Simulation summary

With r2SCAN, we obtain for an As atom occupying a Ga lattice site in GaN (gallium(III) nitride) (charge +2, atom: Ga with 4 N at 1.92 to 2.04 Å, 3.2 Å from the defect) a QTAIM atomic charge of Ga in the ground state of 1.62 e and a change in Ga Bader charge relative to the perfect crystal of 0.01 e.
With r2SCAN, we obtain for an Al atom occupying a Ga lattice site neighboring a Ga self-interstitial in monoclinic gallia (charge +3, on the Ga site with 4 O at 1.84 to 1.87 Å, atom: Ga with 4 O at 1.75 to 1.92 Å and 1 Ga at 2.61 Å, part of the defect) a QTAIM atomic charge of Ga in the ground state of 1.86 e.
With r2SCAN, we obtain for a N atom occupying an O lattice site neighboring a Sn atom occupying an In lattice site in InGaZnO4 (IGZO) in P2/m, monoclinic (Ga and Zn ordered in rows, charge 0, on the O site with 1 Ga at 1.94 Å and 3 In at 2.21 to 2.23 Å and the In site with 6 O at 2.17 to 2.23 Å, atom: Ga with 4 O at 1.90 to 2.25 Å and 1 N at 1.92 Å, 1.9 Å from the defect) a QTAIM atomic charge of Ga in the ground state of 1.86 e and a change in Ga Bader charge relative to the perfect crystal of -0.07 e.
With r2SCAN, we obtain for a vacancy of Ga in zinc-blende GaAs in F-43m (charge -3, atom: Ga with 4 As at 2.42 to 2.49 Å, 3.9 Å from the defect) a QTAIM atomic charge of Ga in the ground state of 0.63 e and a change in Ga Bader charge relative to the perfect crystal of -0.04 e.